PBEsol ΔSCF on r2SCAN+rVV10 geometries run on clean RuAl(110) surface, surface Ru atom (bonded to 6 Al and 4 Ru, and to W of the adsorbate; 0.4 Å below the adsorbate-free surface's top heavy atom) beside intact adsorbed WF6, at a coverage of 1.00/nm² (remark: its lab check passed, but had no case like this; partly dissociated, with a bond stretched by over 18%; at best metastable, as a reacted form is lower) finished: core-level Ru 3d5/2 binding-energy shift (relative to the substrate's own line) = 0.45 eV